We ran RPBE//rev-vdW-DF2 on BCl* → B* + Cl* on Ir(111) and found that its reaction barrier measured from the adsorbed reactant is 1.51 eV.

When CCO(a) → C2(a) + O(a) on the Rh(111) surface with a preadsorbed oxygen density of 7.9 atoms/nm² (periodic surface cell of 1.01 square nanometres) is calculated with RPBE//rev-vdW-DF2 (remark: the layer rearranges into a higher form than its reference, and a lower one may exist; the search may have missed a lower arrangement of the layer), the reaction barrier measured from the adsorbed reactant is 4.04 eV, the reverse barrier height, Eb,rev, from products at infinite separation on the surface is 0.78 eV and the ETS(covered) − ETS(clean), both relative to the gas phase is 2.14 eV.

When the reaction NHCHCHNH* → NHCHCHN* + H* on Al/Ni-terminated NiAl(110) is calculated with r2SCAN+rVV10//rev-vdW-DF2 (remark: the same calculation in rev-vdW-DF2 missed its lab check), the reaction barrier measured from the adsorbed reactant is 0.98 eV and the TS energy vs. gas-phase reactant is -1.62 eV.

We ran r2SCAN+rVV10//rev-vdW-DF2 on the H-elimination step cyclo[C(CHCH₂)CHCHCHCH]* → cyclo[C(CHCH)CHCHCHCH]* + H* on an Co(0001) slab (remark: the same calculation in rev-vdW-DF2 missed its lab check) and found that its reaction barrier measured from the adsorbed reactant is 0.58 eV.

When the reaction AlH2(dmap)* → AlH2* + dmap* on Al-terminated θ-CuAl2(001) (dmap: 1-dimethylamino-2-propoxide) is calculated with RPBE//rev-vdW-DF2 (remark: DFT didn't follow the whole path), the reaction barrier measured from the adsorbed reactant is 1.38 eV and the TS energy vs. gas-phase reactant is 0.22 eV.

When splitting of chemisorbed SiHOH into adsorbed SiOH and a hydrogen adatom on Si-terminated WSi₂(112) with the tetragonal structure is calculated with RPBE//rev-vdW-DF2 (remark: the barrier may be too low, as DFT didn't follow the whole path), the reaction barrier measured from the adsorbed reactant is 0.66 eV.

We ran r2SCAN+rVV10//rev-vdW-DF2 on the reaction SiH3N(CH3)2* → SiH2N(CH3)2* + H* on Si-terminated tetragonal MoSi2(112) precovered with 12.1 O per nm² (1.24 nm² cell) (remark: the same calculation in rev-vdW-DF2 missed its lab check on clean surfaces' barriers; the surface itself rearranges; the layer has a lower arrangement that the search missed; may include a further rebuilding of the surface) and found that its reaction barrier measured from the adsorbed reactant is 1.53 eV.

We ran RPBE//rev-vdW-DF2 on iodine loss from adsorbed SiH₂I (SiH₂I* → SiH₂* + I*) on the Ni/Si-terminated NiSi(010) slab with bulk axes b < a < c and found that its reaction barrier measured from the adsorbed reactant is 0.21 eV.

We ran RPBE//rev-vdW-DF2 on the reaction SiH2OCH3* → CH3O* + SiH2* on Si-terminated TaSi2(10-12) (remark: the surface itself rearranges) and found that its reaction barrier measured from the adsorbed reactant is 0.23 eV.

When H loss from adsorbed CHCHCHCHCC to give CCHCHCHCC* and H* on β-Mo₂N(001) with Mo/N termination is calculated with r2SCAN+rVV10//rev-vdW-DF2 (remark: the same calculation in rev-vdW-DF2 missed its lab check), the reaction barrier measured from the adsorbed reactant is 0.71 eV.

We ran RPBE//rev-vdW-DF2 on the splitting of adsorbed CH₃I into adsorbed CH₃ and one iodine adatom on the nitrogen-terminated (101̄1) plane of epsilon-phase TaN and found that its reaction barrier measured from the adsorbed reactant is 0.59 eV and its TS energy vs. gas-phase reactant is -0.19 eV.

When the reaction Al(C2H5)2(Cp)* → Al(C2H5)2* + (Cp)* on Al/Ir-terminated IrAl(110) is calculated with rev-vdW-DF2 (remark: this method missed its lab check), the reaction barrier measured from the adsorbed reactant is 0.80 eV and the TS energy vs. gas-phase reactant is -2.50 eV.

We ran rev-vdW-DF2 on the surface reaction CHOH* → HCO* + H* on the Si-terminated MnP-type RhSi(011) surface (axes b < a < c) (remark: this method missed its lab check) and found that its reaction barrier measured from the adsorbed reactant is 0.46 eV.

When rhodium–ligand bond scission Rh(CH₃NC(CH₃)NCH₂)* → Rh* + CH₃NC(CH₃)NCH₂* on Al/Rh-terminated RhAl(110) is calculated with rev-vdW-DF2 (remark: this method missed its lab check; an earlier saddle may be higher), the reaction barrier measured from the adsorbed reactant is 0.34 eV.

We ran optB88-vdW//rev-vdW-DF2 on the reaction SiH₃SiH₂* → SiH₃* + SiH₂* on Ru/Si-terminated CsCl-type RuSi(110) (remark: the same calculation in rev-vdW-DF2 missed its lab check; a bond is so stretched that an adsorbate may be little more than its pieces) and found that its reaction barrier measured from the adsorbed reactant is 0.84 eV.

We ran optB88-vdW//rev-vdW-DF2 on the reaction Ru(C2H5)Cp(CO)* → Ru(C2H5)(Cp)* + CO* on Ru(10-15) (remark: the same calculation in rev-vdW-DF2 missed its lab check; the barrier may be far too high, as the path may not begin at the reactant's lowest pose) and found that its reaction barrier measured from the adsorbed reactant is 0.54 eV.